SCAN+rVV10 gives the (001) surface of MoAl2 (Cmcm) (5.5 Å film) (remark: doubtful: it includes the strain energy of another functional's geometry) a surface energy σ of 2.61 J/m2.
hybrid DFT (HSE06) predicts that the (101) facet of Mg$_{5}$Pt$_{3}$ (I4/mcm) (4.7 Å film) (remark: doubtful: it includes the strain energy of another functional's geometry) has a surface energy σ of 1.10 J/m2.
r2SCAN+D3(BJ)-ATM gives the (11$\bar{2}$0) facet of KLaS$_{2}$ (R$\bar{3}$m) (10.6 Å film) a surface energy σ of 0.84 J/m2.
r2SCAN+D4 predicts that the (001) facet of LiInSi$_{2}$O$_{6}$ (C2/c) (7.6 Å film) (remark: doubtful: it includes the strain energy of another functional's geometry) has a surface energy σ of 1.70 J/m2.